Simulation summary

Within DFT-r2SCAN, LiAg2PCl6 (space group R3) is found to have a V/N of 32.7 Å^3/atom.

VNi2Zn3 (space group P4/mmm) was studied in DFT-PBEsol (remark: without LO-TO splitting), where its highest phonon wavenumber at q = 0 (without LO–TO splitting) equals 273 cm⁻¹.

Rb3TaSeTe3 (space group Cm) (Cm configuration, 47% heteroatomic pairs) was studied in DFT-PBEsol (remark: doubtful: the cells may differ in a second way, such as a distortion that only some of them made, so their differences needn't come from the stated change), where its energy relative to the R3m ordering equals -0.520 meV/atom.

Bi2CN2O2 (space group P-3m1) was studied in DFT-r2SCAN, where its calculated VBM–CBM gap equals 2.33 eV.

Nb2MoCrN4 (space group P-6m2) was studied in DFT-HSE06, where its calculated VBM–CBM gap equals 0.00 eV.

RuPdGe2Si2 (space group R-3m) was studied in DFT-r2SCAN, where its V/N equals 16.4 Å^3/atom.

CsIrF6 (space group R-3m) was studied in DFT-PBEsol (remark: doubtful: the average over energy may be far from the value at the Fermi level itself, and can even change the other way), where its DOS within ~0.2 eV of E_F equals 0.969 states/eV per atom.

Gd6TaO12 (space group R-3) was studied in TM, where its net magnetic moment μ equals 2.16 μ_B/atom.